Calculated properties

PtPdVSi (space group Pmc21) / DFT-PBEsol / density of states within about 0.2 eV of the Fermi level: 0.849 states/eV per atom / spin polarisation near the Fermi level: 28.86 % / largest spin moment on one atom: 0.969 μB
Cr2PAs (space group Pmn21), +3% uniaxial strain along [010] / DFT (LDA) / density of states within about 0.2 eV of the Fermi level: 0.935 states/eV per atom / spin polarisation near the Fermi level: 38.57 % / largest spin moment on one atom: 1.050 μB
ordered Ta<sub>0.25</sub>Nb<sub>0.75</sub>C (space group No. 187) / optB86b-vdW (remark: doubtful) / density of states within about 0.2 eV of the Fermi level: 0.437 states/eV per atom
GaAlNSb (space group No. 25) / PW91 / density of states within about 0.2 eV of the Fermi level: 0.311 states/eV per atom / mean Fermi velocity: 7.319 10⁵ m/s
Na3In (space group I4/mmm), at 4 GPa / DFT-PBE / density of states within about 0.2 eV of the Fermi level: 0.481 states/eV per atom / mean Fermi velocity: 6.241 10⁵ m/s
TaSi (space group Cmmm) / DFT (LDA) / density of states within about 0.2 eV of the Fermi level: 0.407 states/eV per atom / mean Fermi velocity: 8.363 10⁵ m/s
niccolite (NiAs), (0001) plane strained biaxially by -1.6% / DFT-PBEsol / density of states within about 0.2 eV of the Fermi level: 0.551 states/eV per atom
ordered Ca<sub>0.75</sub>Sr<sub>0.25</sub> (space group No. 194) / DFT-PBEsol (remark: doubtful) / density of states within about 0.2 eV of the Fermi level: 1.174 states/eV per atom
Ga<sub>2</sub>ScAlO<sub>6</sub> (space group No. 123) / DFT-r2SCAN / density of states within about 0.2 eV of the Fermi level: 0.534 states/eV per atom
CoNi<sub>3</sub>Ge<sub>2</sub>Si<sub>2</sub> (space group No. 6), +1.5% uniaxial deformation along [001], cell otherwise fixed / WC / density of states within about 0.2 eV of the Fermi level: 0.318 states/eV per atom
NiAs-type CrTe, (0001) plane strained biaxially by +1% / DFT-PBE (remark: not the ground state) / density of states within about 0.2 eV of the Fermi level: 1.233 states/eV per atom / mean Fermi velocity: 2.971 10⁵ m/s / largest spin moment on one atom: 3.372 μB / energy relative to the unstrained cell: 0.670 meV/atom / mean in-plane stress, positive in tension: 0.549 GPa; vs measured: unstrained CrTe (NiAs type, P63/mmc): ordered moment 2.45 μB (for Cr)
KFeSSe (space group No. 9) / DFT-PBE (remark: not the ground state) / density of states within about 0.2 eV of the Fermi level: 0.502 states/eV per atom / spin polarisation near the Fermi level: 47.23 % / largest spin moment on one atom: 2.202 μB
RhO<sub>2</sub> (space group No. 225) / DFT-PBE / density of states within about 0.2 eV of the Fermi level: 0.463 states/eV per atom / mean Fermi velocity: 4.557 10⁵ m/s
Y<sub>2</sub>C<sub>2</sub>IBr, ultrathin sheet / DFT-PBE / density of states within about 0.2 eV of the Fermi level: 0.309 states/eV per atom
CoCuGeSi (space group No. 6), ε_[010] = -1.6%, uniaxial / DFT-PBEsol / density of states within about 0.2 eV of the Fermi level: 0.356 states/eV per atom / energy relative to the unstrained cell: 1.157 meV/atom / uniaxial stress, positive in tension: -1.638 GPa
TiMoSe<sub>4</sub> (space group No. 187) / DFT-PBE (remark: doubtful) / density of states within about 0.2 eV of the Fermi level: 0.220 states/eV per atom